[HSE06] 4H-SiC [P63mc], C on Si's site next to a vacancy of Si, on the hexagonal site of Si and the quasi-cubic site of Si, net spin 3 μB at charge -1 and 2 μB at charge -2 (remark: the spin is unsure): (2−/1−) defect level above the top of the valence band = 2.39 eV, (2−/1−) defect level below the bottom of the conduction band = 0.75 eV
[harmonic transition-state theory on optB88-vdW//rev-vdW-DF2] SiH2Cl2* → SiH2Cl* + Cl* reaction on Ru-precovered (16.5 Ru/nm²) RuSi(110) of CsCl type with Ru/Si termination, supercell area of 0.97 nm² (remark: the same calculation in rev-vdW-DF2 missed its lab check on clean surfaces' barriers; the surface itself rearranges; the program warned about an electronic state; a lower path, on which other bonds change too, may exist; the path may rise further; only an estimate, as no saddle converged): base-10 logarithm of the reactive sticking coefficient at 300 °C = -0.9
[HSE06-D3(BJ)//r²SCAN+rVV10 with a ωB97M-V cluster correction] Si(111), with one Cl on each top Si atom, etch step (*Si)3SiCl + H(g) → (*Si)2SiHCl + *Si• (H• breaking the Si-Si back bond), 1.15 nm² cell (remark: r2SCAN+rVV10 missed its lab check on barriers; semilocal DFT tends to lower or remove radicals' barriers; the saddle may be that of another motion): intrinsic barrier from the adsorbed state = 0.31 eV, ETS relative to the separated reactants = 0.33 eV, reverse activation barrier, Ea,rev = 0.87 eV, largest cumulative energy rise between any state and a later one on the reaction pathway = 0.33 eV
[harmonic transition-state theory on RPBE//rev-vdW-DF2] reaction Hf(CH3O)(MeCp)2(NH3)* → Hf(CH3OH)(MeCp)2(NH2)* on Hf/N-terminated HfN(100) (remark: the path's real top is probably higher; only an estimate, as no saddle converged): log₁₀ of the forward rate constant kf (s⁻¹) at 200 °C = 2.6, log₁₀ of the forward rate constant kf (s⁻¹) at 300 °C = 4.2, log₁₀ of the forward rate constant kf (s⁻¹) at 400 °C = 5.3, lg(k_rev/s⁻¹) at 300 °C = 8.4
[r2SCAN] Ta4N5 [I4/m], Ga in solid solution, chemical-potential range limited by precipitation of the pure elements or by vacancies forming spontaneously, without other compounds as competing phases (remark: not checked against measurements; this route is in doubt): activation energy for interstitial diffusion at equilibrium under Ta-rich conditions, referenced to the most stable site = 4.43 eV, activation energy for interstitial diffusion at equilibrium under N-rich conditions, referenced to the most stable site = 6.03 eV
[r²SCAN ΔSCF] AlN, germanium-scandium pair (GeAl–ScAl), charge -1, atom: Ge with 3 N at 1.99 Å, part of the defect (remark: such values missed their lab check): Ge 2p XPS chemical shift vs. Ge on the Al site (q = +1) = -2.35 eV, initial-state term of ΔEB(Ge 2p) (reference: Ge on the Al site, defect charge +1) = -2.11 eV, final-state screening term in ΔEB(Ge 2p) relative to Ge_Al(q = +1) = -0.24 eV
[optB88-vdW on rev-vdW-DF2 geometries] bare β-Mo2N(001), ordered monolayer of the carboxylic acid C19H38O2 (R-COOH → RCOO* + ½ H2, R = octadecyl) (remark: not checked against measurements; r2SCAN+rVV10's magnetism here may be an artefact; the uncoated surface has a lower, rebuilt form; a small difference, which magnifies errors): energy change per molecule added on taking the packing density from 3.69 to 5.54 per nm² (negative if energy is released) = -4.8 eV
[r²SCAN+rVV10//rev-vdW-DF2] surface reaction SiH2Cl2_ads → SiH2Cl_ads + Cl_ads on CoSi2(110), Co/Si termination (remark: the same calculation in rev-vdW-DF2 missed its lab check; it probably has a faster way to split): reaction barrier measured from the adsorbed reactant = 0.45 eV, ETS relative to the gas-phase reactant = -0.03 eV